According to r2SCAN, Ti2VRh9 intermetallic [P4/mmm] has a plasma frequency of 5.54 eV, a r.m.s. Fermi speed of 5.11 ×10⁵ m/s, a product of resistivity and mean free path of 8.73 ×10⁻¹⁶ Ω m², a smallest principal plasma frequency of 5.22 eV, a Drude plasma energy (maximum over directions) of 5.69 eV and a ρλ along the most favorable axis of 8.15 ×10⁻¹⁶ Ω m².
At the r2SCAN+rVV10 level, Ac2Rh2I [P-6m2] shows a plasma frequency of 2.03 eV, a r.m.s. Fermi speed of 2.76 ×10⁵ m/s, a product of resistivity and mean free path of 36.4 ×10⁻¹⁶ Ω m², a smallest principal plasma frequency of 0.56 eV, a Drude plasma energy (maximum over directions) of 2.46 eV and a ρλ along the most favorable axis of 25.1 ×10⁻¹⁶ Ω m².
At the r2SCAN level, Ca2AgIn3 intermetallic [Pmm2] shows a plasma frequency of 4.93 eV, a r.m.s. Fermi speed of 8.21 ×10⁵ m/s, a product of resistivity and mean free path of 18.0 ×10⁻¹⁶ Ω m², a smallest principal plasma frequency of 3.12 eV, a Drude plasma energy (maximum over directions) of 7.10 eV and a ρλ along the most favorable axis of 9.91 ×10⁻¹⁶ Ω m².
According to r2SCAN, Ba2CaPdO6 [Fm-3m] has a plasma frequency of 1.34 eV, a r.m.s. Fermi speed of 1.15 ×10⁵ m/s, a product of resistivity and mean free path of 34.0 ×10⁻¹⁶ Ω m² and a charge-current spin polarization Pj of -100 %.
At the r2SCAN level, Sc8Cu2Au [C2/m] shows a plasma frequency of 1.87 eV, a r.m.s. Fermi speed of 2.22 ×10⁵ m/s, a product of resistivity and mean free path of 36.9 ×10⁻¹⁶ Ω m², a smallest principal plasma frequency of 0.86 eV, a Drude plasma energy (maximum over directions) of 2.88 eV and a ρλ along the most favorable axis of 18.5 ×10⁻¹⁶ Ω m².
According to r2SCAN, Ca2RhCu intermetallic [Amm2] has a plasma frequency of 2.24 eV, a r.m.s. Fermi speed of 3.48 ×10⁵ m/s, a product of resistivity and mean free path of 38.3 ×10⁻¹⁶ Ω m², a smallest principal plasma frequency of 2.12 eV, a Drude plasma energy (maximum over directions) of 2.38 eV and a ρλ along the most favorable axis of 32.2 ×10⁻¹⁶ Ω m².
At the r2SCAN level, lead technetium oxide (PbTcO4) [P21/c] shows a plasma frequency of 0.71 eV, a r.m.s. Fermi speed of 1.50 ×10⁵ m/s, a product of resistivity and mean free path of 164 ×10⁻¹⁶ Ω m², a smallest principal plasma frequency of 0.60 eV, a Drude plasma energy (maximum over directions) of 0.86 eV and a ρλ along the most favorable axis of 128 ×10⁻¹⁶ Ω m².
According to r2SCAN, hafnium tantalum iron boride (Hf2TaFe5B2) [P4/mbm] has a plasma frequency of 1.65 eV, a r.m.s. Fermi speed of 2.78 ×10⁵ m/s, a product of resistivity and mean free path of 53.6 ×10⁻¹⁶ Ω m², a smallest principal plasma frequency of 1.52 eV, a Drude plasma energy (maximum over directions) of 1.88 eV and a ρλ along the most favorable axis of 46.8 ×10⁻¹⁶ Ω m².